a-Si3N4 slab terminated by NH2 (4.3 nm⁻²) and NH (4.3 nm⁻²), reaction N-H* + SnCl4 → N-SnCl3* + HCl, 1.16 nm² supercell
functional: r2SCAN+rVV10
remark: its edge-sharing tetrahedra may be unusually reactive; one patch of a glass that a learned potential made; the slab has a lower form
Sn-N distance of the bond formed in the reaction, in the product geometry: 2.05 Å